Calculated properties

| compound | symmetry | theory | frequency of the lowest Γ-point optical mode (negative values denote imaginary frequencies) [cm^-1] |
|---|---|---|---|
| Pd8As2P | C2/m, no. 12 | GGA-PBEsol | 18.73 |
| scandium aluminum oxide Sc6Al2O | Fm-3m, no. 225 | SevenNet-0 (machine-learned potential) | 71.19 |